Calculated properties

Within PET-OMat-S (machine-learned potential), a neutral Ba vacancy defect in BaMgZn2Ga2 (P-3m1) (24-atom supercell, referenced to the pure elements) is found to have an E_form of 2.28 eV. the Ba4Mg5Y (1 1 0) surface (P4/mmm) (11.6 Å thick layer) was studied in DFT-PBEsol, where its surface energy σ equals 0.53 J m⁻². Within DFT-HSE06, Zn8SSe7 (Cm) is found to have a calculated widest band gap in the vicinity of the Fermi level of 2.456 eV and a calculated energy gap between occupied and unoccupied states of 2.456 eV. the NiAu2 (1 1 0) surface (I4/mmm) (4.0 Å thick layer) was studied in DFT-PBEsol, where its E_vac − E_F equals 5.44 eV. Mo replacing Ta in ditantalum silicide (Ta2Si) (I4/mcm) (1/16 substitution) was studied in PET-OMAD-S (machine-learned potential), where its energy of substitution equals 0.35 eV. the BaPt2In (10-10) surface (P63/mmc) (8.0 Å thick layer) was studied in DFT-PBEsol (remark: doubtful), where its density of electronic states g(E) within roughly 0.2 eV on either side of the Fermi level equals 0.627 states/eV per atom. A (0001) surface slab of rhodium (Rh) (roughly 13 Å in thickness, outermost Rh sites occupied by Pd) was studied in DFT-PBEsol, where its mean NN distance equals 2.655 Å, its vertical distance between the top and bottom atoms equals 11.02 Å and its separation between a replacement atom and the closest atom in the rest of the thin film equals 2.731 Å. The (100) surface of MnPdP (P4/nmm) (7.3 Å film) was studied in DFT-r2SCAN, where its near-E_F spin polarization equals 2.72 % and its maximum spin magnetic moment on a single atom equals 3.810 μ_B. Within DFT-HSE06, a (001) surface slab of NiAu (roughly 14 Å in thickness, outermost Au sites occupied by Cu) is found to have a net magnetization of 0.39 μB/atom. Within DFT-PBEsol, the Hf4NiSi (1 0 1) surface (P4/mcc) (8.0 Å thick layer) is found to have a surface energy σ of 2.17 J m⁻². Within DFT-HSE06, Ta replacing Sn in stannite-type Cu2HgSnSe4 (1/4 substitution) (remark: doubtful) is found to have a net spin magnetisation per cell of 0.000 μ_B and a maximum spin magnetic moment on a single atom of 0.000 μ_B. Within rMS-RPBEl, Mg3Pt2Au (P4/mmm) is found to have a density of electronic states g(E) within roughly 0.4 eV on either side of the Fermi level of 0.252 states/eV per atom. Within PET-OMat-S (machine-learned potential), Pd8AuIn2 (Immm) is found to have a heat of formation of -0.28 eV atom⁻¹. The (010) surface of Mg2La3Pt2AuIn (Amm2) (13.2 Å film) was studied in DFT-r2SCAN, where its surface energy σ equals 1.15 J m⁻². Within PET-OMat-S (machine-learned potential), CaCo2Sn2 (I4/mmm) is found to have a compression modulus of 73 GPa. Within MACE-MPA-0 (machine-learned potential), the Rh2O3(II)-type gallium oxide (1 0 0) surface (14.7 Å thick layer) is found to have a surface energy σ of 1.12 J m⁻². A neutral Ag vacancy (site 2 of 2) in Ag4GeSb3Te8 (R-3m) (32-atom cell) was studied in DFT-HSE06, where its density of electronic states g(E) within roughly 0.4 eV on either side of the Fermi level equals 0.295 states/eV per atom. The (100) surface of YCu2Ga2 (P4/nmm) (6.1 Å film) was studied in DFT-r2SCAN, where its E_vac − E_F equals 3.95 eV. Within EAM (force field), FeCo3Ni3 (P63/m) is found to have a volume of 11.1 Å³ per atom. A sheet of HfPt4S4Se6 (C2/m) (2 layers) was studied in rVV10, where its calculated lowest direct bandgap equals 0.616 eV. The (010) surface of Li2TlCl3 (Immm) (7.7 Å film) was studied in HISS, where its ionization potential (IP) equals 7.38 eV. PtAgHg3Cu3 (Pmmm) was studied in DFT-HSE06 (remark: doubtful: it includes the strain energy of another functional's geometry), where its ΔH_mix relative to PtHg4Cu3 (Pmmm) and PtAg4Cu3 (Pmmm) equals -9.510 meV per atom. Within DFT-r2SCAN, the HfTa4Si3 (1 0 1) surface (I4/mcm) (9.0 Å thick layer) is found to have an E_vac − E_F of 4.11 eV. A (010) surface slab of Ni5Al (thickness ≈ 11 Å, indexed as {110} in the underlying cubic cell, Cu substituted for the outermost Ni) was studied in DFT-r2SCAN, where its density of electronic states g(E) within roughly 0.2 eV on either side of the Fermi level equals 0.801 states/eV per atom, its near-E_F spin polarization equals -44.14 % and its maximum spin magnetic moment on a single atom equals 0.465 μ_B. The (11-20) surface of TaNbC (P3m1) (7.8 Å film) was studied in DFT-HSE06, where its E_vac − E_F equals 3.34 eV. Ir2Co2PtAl5 (C2/m) was studied in r²SCAN+SOC, where its density of electronic states g(E) within roughly 0.4 eV on either side of the Fermi level equals 0.348 states/eV per atom. The (10-10) surface of In3Ga4Ge2 (P-62m) (6.3 Å film) was studied in SG4, where its density of electronic states g(E) within roughly 0.2 eV on either side of the Fermi level equals 0.368 states/eV per atom. An isolated sheet of AgGaP2S6 (C2) (1-layer-thick film) was studied in rVV10, where its calculated lowest direct bandgap equals 1.346 eV. A neutral Al vacancy (site 2 of 6) in Ti4NiAgAl6 (Imm2) (24-atom cell, from the pure elements) was studied in SevenNet-0 (machine-learned potential) (remark: doubtful: it relaxed to a cell whose proportions differ from the given one's by over 8%), where its E_form equals 1.75 eV. Within SevenNet-0 (machine-learned potential), a neutral Fe vacancy defect in Fe12PtPd3 (Im-3m) (32-atom supercell, referenced to the pure elements) is found to have an E_form of 1.18 eV. Cr substituting for W in hexagonal WSi2 (P6222) (1 in 9) was studied in r²SCAN+rVV10, where its energy of substitution equals 0.12 eV. A neutral Pt vacancy in 1T-PtSe2 (P-3m1) (27-atom cell, Pt-rich) was studied in r²SCAN+D3(BJ) (remark: doubtful: the cell, or its vacuum, may be too small for this result), where its E_form equals 2.76 eV.